{"formula": "HfZr₂N₃", "sg": "#164", "xc": "LAK", "ΔHf [eV per atom]": -1.83}
{"formula": "EuSnN2", "sg": "P3m1", "case": "+1.6% biaxial strain in the (0001) plane", "xc": "r2SCAN", "average Fermi velocity [10⁵ m/s]": 1.573, "highest spin magnetic moment among all atomic sites [Bohr magnetons]": 6.250}
{"formula": "WSeTe", "case": "sheet", "xc": "MS2", "remark": "doubtful", "ionization potential [eV]": 5.41}
{"formula": "V4HfCN4", "sg": "R3m", "xc": "r2SCAN", "volume per atom [Å3/atom]": 9.3}
{"formula": "CuPt-ordered Ga₂PAs", "sg": "#160", "xc": "GFN1-xTB (tight binding)", "second-order elastic constant C44 [GPa]": 30.58, "ν (Hill average)": 0.270, "Vickers hardness (empirical model) [GPa]": 5.153, "aggregate compressional wave velocity VP [km/s]": 4.965, "speed of sound (shear waves, polycrystal) [km/s]": 2.786, "θD from the mean sound velocity [K]": 323.8}
{"formula": "Hf₂TiNbN₄", "sg": "#47", "case": "biaxial ε∥ = +1%, (100) plane", "xc": "PBEsol", "length of lattice vector a [angstrom]": 3.084, "lattice constant b [angstrom]": 4.449, "c-axis length [angstrom]": 6.313, "mass per unit volume [g/cm³]": 10.62, "mean distance to the closest neighbouring atom [angstrom]": 2.188, "shortest N–X distance (X in the first shell) [angstrom]": 2.155}
{"formula": "AlI3O9", "sg": "P63", "xc": "HSE03", "calculated electronic band gap [eV]": 4.27}
{"formula": "AgCuSn", "sg": "I4mm", "xc": "PBEsol", "near-Fermi-level density of states (DOS, window half-width ≈ 0.2 eV) [states/eV per atom]": 0.283, "average Fermi velocity [10⁵ m/s]": 10.51}
{"formula": "Na2TaNbO6", "sg": "Fm-3m", "xc": "PBE", "mass per unit volume [g/cm³]": 5.488, "mean distance to the closest neighbouring atom [angstrom]": 2.152, "length of lattice vector a [angstrom]": 7.954, "avg. NN distance at the Na site (12 neighbors) [angstrom]": 2.812}
{"formula": "TiSeTe", "case": "freestanding sheet, in the MoSeTe lattice", "xc": "PBEsol", "near-Fermi-level density of states (DOS, window half-width ≈ 0.2 eV) [states/eV per atom]": 0.830}
{"formula": "Ta₂Ga₃", "sg": "#83", "xc": "r2SCAN", "near-Fermi-level density of states (DOS, window half-width ≈ 0.2 eV) [states/eV per atom]": 0.448}
{"formula": "MgHf₂O₅", "sg": "#63", "case": "biaxial ε∥ = -1%, (010) plane", "xc": "PBEsol", "remark": "doubtful", "directionally averaged hole effective mass (harmonic mean) [m₀]": 0.979}